FeCoSb [F-43m], double counting: fixed, bands: r2scan, kelvin: 600 by r2SCAN+DMFT at 600 K with a fixed double counting -> magnetic-ion character at the poorer band edge in DMFT, set to 0 if gapless or if a wide band determines the gap 0.00 %, DMFT average long-lived local moment per Fe atom 2.50 μ_B
Fe7Nb4Si [P-3m1], double counting: fixed, bands: r2scan, kelvin: 600 by r2SCAN+DMFT at 600 K with a fixed double counting -> magnetic-ion character at the poorer band edge in DMFT, set to 0 if gapless or if a wide band determines the gap 0.00 %
Ti8Ni2SrKN12 [C2/m], double counting: fixed, bands: pbesol, kelvin: 600 by PBEsol+DMFT at 600 K with a fixed double counting -> magnetic-ion character at the poorer band edge in DMFT, set to 0 if gapless or if a wide band determines the gap 0.00 %
Co2Ni2SeS7 [P1] by r2SCAN+DMFT at 600 K with a fixed double counting -> magnetic-ion character at the poorer band edge in DMFT, set to 0 if gapless or if a wide band determines the gap 0.00 %
Co3Fe5 [Im-3m], double counting: fixed, bands: r2scan, kelvin: 600 by r2SCAN+DMFT at 600 K with a fixed double counting -> magnetic-ion character at the poorer band edge in DMFT, set to 0 if gapless or if a wide band determines the gap 0.00 %, DMFT average long-lived local moment per Fe atom 2.11 μ_B
Pd6Ni3Te [C2/m], double counting: fixed, bands: r2scan, kelvin: 600 by r2SCAN+DMFT at 600 K with a fixed double counting -> magnetic-ion character at the poorer band edge in DMFT, set to 0 if gapless or if a wide band determines the gap 0.00 %
orthorhombic perovskite VScO3, u: 8.0, double counting: following, bands: r2scan, kelvin: 600 by r2SCAN+DMFT at 600 K with U = 8 eV -> magnetic-ion character at the poorer band edge in DMFT, set to 0 if gapless or if a wide band determines the gap 84 %
RuSr4O6 [R-3c] by PBEsol+DMFT at 600 K -> magnetic-ion character at the poorer band edge in DMFT, set to 0 if gapless or if a wide band determines the gap 67 %